Computed values

Within r2SCAN+rVV10, copper diselenide (P1) is found to have a density of 5.34 g/cm³, an energy above competing phases of 146 meV/atom and a cohesive energy of 3.18 eV/atom.
Within r2SCAN, GeV₈W (P2/m) is found to have a density of 8.11 g/cm³, an energy above competing phases of 53 meV/atom, a cohesive energy of 5.05 eV/atom and a states at Fermi level of 1.09 per eV per atom.